With HSE06 ΔSCF on r2SCAN geometries, we obtain for a Ga atom (with a share of the trapped electrons; neighbours O at 1.82, 1.88 and 1.90 Å; nearest metal In at 2.58 Å; 1.65 Å from the defect) at an O vacancy with one H 3.6 Å away (charge -1; as H on metal; the missing O was bonded to 1 In and 2 Ga; the metals nearest to the vacant site are In at 1.5 Å, Ga at 1.7 Å, In at 2.5 Å, Ga at 3.0 Å and Ga at 3.3 Å) in amorphous In-Ga-O with In:Ga = 1:2 (remark: not checked against measurements; a learned potential made the glass; metals trap two of the electrons, and in HSE06 such forms are almost never as stable as charge +1; without the cell's charged background, about 0.2 eV higher per unit of positive charge) a XPS chemical shift ΔEb of the Ga 2p level relative to its mean in the defect-free film of -0.89 eV. Calculations on a Ga atom (neighbours O at 1.86, 1.89, 2.02 and 2.21 Å; H at 1.59 Å; nearest metal Ga at 2.84 Å; 1.59 Å from the defect) at an O vacancy holding two H (charge 0; as two H on metals; the missing O was bonded to 2 Ga and 1 Zn; nearest metals Ga at 1.8 Å, Ga at 2.1 Å, Zn at 2.1 Å, Ga at 3.5 Å and Zn at 3.7 Å) in amorphous Ga-Zn-O with Ga:Zn = 1:1 with r2SCAN ΔSCF (remark: not checked against measurements; a learned potential made the glass) yield a XPS chemical shift ΔEb of the Ga 2p level relative to its mean in the defect-free film of 0.28 eV. With LAK ΔSCF on r2SCAN geometries, we obtain for a Ga atom (neighbours O at 1.82, 1.84 and 1.90 Å; H at 1.57 Å; nearest metal In at 3.04 Å; 1.57 Å from the defect) at an O vacancy holding one H (charge +1; as H on metal; the missing O was bonded to 2 In and 2 Ga; nearest metals In at 1.9 Å, Ga at 2.0 Å, In at 2.1 Å, Ga at 2.9 Å and Ga at 3.6 Å) in amorphous In-Ga oxide (In:Ga = 2:1) (remark: not checked against measurements; a learned potential made the glass; includes a lasting rearrangement of the glass; without the cell's charged background, about 0.2 eV higher per unit of positive charge) a XPS chemical shift ΔEb of the Ga 2p level relative to its mean in the defect-free film of -0.10 eV. With LAK ΔSCF on r2SCAN geometries, we obtain for the nearest metal to an H on metal at an O vacancy holding one H (charge -1; with two electrons trapped on metals) in amorphous Ga-Zn-O with Ga:Zn = 5:1 (remark: not checked against measurements; a learned potential made the glass; without the cell's charged background, about 0.2 eV higher per unit of positive charge; some sites include a lasting rearrangement of the glass) an average Ga 2p binding energy shift for 21 sites occupied by Ga, with respect to the Ga average in the defect-free film of -0.32 eV, a minimum Ga 2p core-level shift (CLS) across 21 Ga sites, referenced to the mean Ga binding energy in the defect-free film of -0.77 eV, a ΔBE(Ga 2p) relative to the Ga mean in the defect-free film (max of 21 Ga sites) of 0.42 eV, a Ga 2p core-level binding energy shift relative to the Ga average in the defect-free film, averaged over the 12 sites bonded to 3 O and 1 H of -0.33 eV and a Ga 2p core-level binding energy shift relative to the Ga average in the defect-free film, averaged over the 9 sites bonded to 4 O and 1 H of -0.30 eV. Calculations on a Ga atom (neighbours O at 1.83, 1.86, 1.87 and 1.87 Å; nearest metal Ga at 2.91 Å) in amorphous Ga-Zn-O with Ga:Zn = 2:1 (no defects, quench #3) with HSE06 ΔSCF on r2SCAN geometries (remark: not checked against measurements; a learned potential made the glass) yield a XPS chemical shift ΔEb of the Ga 2p level relative to its mean in the defect-free film of 0.15 eV. Calculations on a Ga atom (neighbours O at 1.76, 1.77 and 1.79 Å; nearest metal Zn at 2.84 Å; 2.59 Å from the defect) at an O vacancy (charge +2; the missing O was bonded to 1 Ga and 2 Zn; nearest metals Zn at 1.7 Å, Ga at 2.6 Å, Zn at 3.1 Å, Zn at 3.2 Å and Ga at 3.3 Å) in amorphous Ga-Zn oxide (Ga:Zn = 1:2) with r2SCAN ΔSCF (remark: not checked against measurements; a learned potential made the glass; without the cell's charged background, about 0.2 eV higher per unit of positive charge) yield a XPS chemical shift ΔEb of the Ga 2p level relative to its mean in the defect-free film of 0.67 eV. With r2SCAN ΔSCF, we obtain for Br on O's site in beta-Ga2O3 (space group C2/m) (charge +1, on the O site with 3 Ga at 1.84 to 1.94 Å, atom: Ga with 3 O at 1.80 to 1.82 Å and 1 Br at 2.40 Å, 2.4 Å from the defect) (remark: such values missed their lab check, which had only other elements) a Ga 2p binding energy shift with respect to the corresponding site in the pristine bulk of 0.96 eV, a Ga 2p BE shift referenced to the mean over Ga sites in the pristine host of 1.01 eV, an initial-state component of the gallium 2p XPS chemical shift, referenced to the same crystallographic site in the defect-free host of 1.17 eV and a screening contribution to the Ga 2p binding-energy shift with respect to the corresponding site in the pristine crystal of -0.21 eV. With HSE06 ΔSCF, we obtain for a Ga atom (bonded to 3 N at 1.95 to 2.00 Å; 1.9 Å from the defect's centre; 0.9 Å into the GaN from the interface at the Ga face (0001) of GaN) at an N vacancy (charge 0; spin moment 1 μB; 1.6 Å into the GaN from the interface at the Ga face (0001) of GaN) in a stack of pseudomorphic Al0.25Ga0.75N/GaN(0001) (remark: atoms' shifts narrowly missed their lab check; one small model of the interface; the alloy is an ordered stand-in; the mean of any spin-split line) a Ga 2p BE shift (reference: mean line position inside defect-free GaN) of -0.17 eV. Calculations on a Ga atom (with a share of the trapped electrons; neighbours O at 1.89, 1.92 and 1.93 Å; nearest metal Zn at 2.37 Å; 3.08 Å from the defect) at an O vacancy holding one H (charge -1; as H on metal; the missing O was bonded to 2 Ga and 2 Zn; nearest metals Zn at 1.8 Å, Zn at 2.2 Å, Ga at 2.7 Å, Ga at 3.1 Å and Ga at 3.4 Å) in a-InGaZnO (In:Ga:Zn = 1:3:6) with LAK ΔSCF on r2SCAN geometries (remark: not checked against measurements; a learned potential made the glass; it may ionize in a larger cell; metals trap two of the electrons, and in HSE06 such forms are almost never as stable as charge +1; without the cell's charged background, about 0.2 eV higher per unit of positive charge) yield a XPS chemical shift ΔEb of the Ga 2p level relative to its mean in the defect-free film of -0.71 eV. With HSE06 ΔSCF on r2SCAN geometries, we obtain for a Ga atom (with a share of the trapped electrons; neighbours O at 1.90, 1.92 and 1.92 Å; nearest metal Ga at 3.08 Å; 1.56 Å from the defect) at an O vacancy with one H 2.6 Å away (charge -1; as H on metal; the missing O was bonded to 2 In and 1 Ga; the metals nearest to the vacant site are Ga at 1.6 Å, In at 1.9 Å, In at 2.0 Å, Ga at 3.6 Å and In at 3.7 Å) in amorphous In-Ga-O with In:Ga = 1:1 (remark: not checked against measurements; a learned potential made the glass; metals trap two of the electrons, and in HSE06 such forms are almost never as stable as charge +1; without the cell's charged background, about 0.2 eV higher per unit of positive charge) a XPS chemical shift ΔEb of the Ga 2p level relative to its mean in the defect-free film of -0.74 eV. Calculations on a Ga atom (neighbours O at 1.88, 1.89, 1.99 and 2.23 Å; H at 1.64 Å; nearest metal Zn at 2.93 Å; 1.64 Å from the defect) at an O vacancy with one H 3.7 Å away (charge -1; as H on metal; the missing O was bonded to 1 In, 1 Ga and 1 Zn; the metals nearest to the vacant site are In at 2.2 Å, In at 2.6 Å, Ga at 3.3 Å, Zn at 3.6 Å and Ga at 3.8 Å) in a-InGaZnO (In:Ga:Zn = 2:1:1) with r2SCAN ΔSCF (remark: not checked against measurements; a learned potential made the glass; it may ionize in a larger cell; metals trap two of the electrons, and in HSE06 such forms are almost never as stable as charge +1; includes a lasting rearrangement of the glass; without the cell's charged background, about 0.2 eV higher per unit of positive charge) yield a XPS chemical shift ΔEb of the Ga 2p level relative to its mean in the defect-free film of -0.45 eV. Calculations on a Ga atom (neighbours O at 1.86, 1.88 and 1.92 Å; H at 1.57 Å; nearest metal Zn at 2.85 Å; 1.57 Å from the defect) at an O vacancy holding two H (charge 0; as two H on metals; the missing O was bonded to 2 Ga and 2 Zn; nearest metals Zn at 1.9 Å, Ga at 2.0 Å, Ga at 2.1 Å, Zn at 2.4 Å and Zn at 3.4 Å) in a-InGaZnO (In:Ga:Zn = 1:3:2) with r2SCAN ΔSCF (remark: not checked against measurements; a learned potential made the glass) yield a XPS chemical shift ΔEb of the Ga 2p level relative to its mean in the defect-free film of 0.15 eV.